Calculated properties

1. ordered CuIn0.5Ga0.5O2 (C2/m, No. 12): AM05+U electron effective mass m* 0.37 m_0
2. Ca3Hf3Cd2C2 (P-4m2, No. 115): DFT (PBEsol) DOS within ~0.2 eV of EF 0.864 states/eV per atom
3. YNb (Pm-3m, No. 221): DFT (PBEsol) ΔHf 0.59 eV/atom
4. laurite (RuS2), external pressure of 6 GPa: r2SCAN meta-GGA calculated E_gap 0.87 eV; vs measured: RuS2 (Pa-3) at ambient pressure: band gap 1.3 eV (indirect)
5. LiPt2Sn (Fm-3m): PET-MAD-S 1.6 (machine-learned potential) ΔHf -0.61 eV/atom
6. BaAl2Si2 (Pnma, No. 62), under biaxial strain of -2.25% in the (001) plane: r2SCAN meta-GGA DOS within ~0.4 eV of EF 0.100 states/eV per atom
7. ScAlSb2 (P3m1): DFT-LDA calculated Eg^dir 1.091 eV
8. CsRbZrF6 (P-3m1, No. 164), under uniaxial strain of +1.5% in the [1-100] direction, other dimensions fixed: DFT (PBEsol) E_strain 0.054 meV per atom, uniaxial stress (tension positive) 0.604 GPa
9. Sr2BiNbTe6 (P-3m1, No. 164): DFT (PBEsol) crystal density 5.877 g/cm3, average nearest-neighbor distance ⟨dNN⟩ 2.955 Å, a 7.377 Å, lattice parameter c 7.450 Å, mean bond length between the Bi site and its 6 nearest neighbours 3.048 Å
10. ordered PtGe0.5Si0.5 (P4/mmm, No. 123), at the lattice parameters of Ni2GeSi: DFT (PBE) average nearest-neighbor distance ⟨dNN⟩ 2.518 Å, mean bond length between the Pt site and its 13 nearest neighbours 2.665 Å
11. Li5NCl2 (R-3m), +0.75% uniaxial strain along [1-100]: r2SCAN meta-GGA lowest ω_opt(Γ) (< 0 if imaginary) 103.5 cm⁻¹, average ε∞ 3.381, directionally averaged long-wavelength refractive index 1.839
12. YLuTa2O8 (P2): r2SCAN meta-GGA (remark: doubtful: it includes the strain energy of another functional's geometry) ΔHf -3.61 eV/atom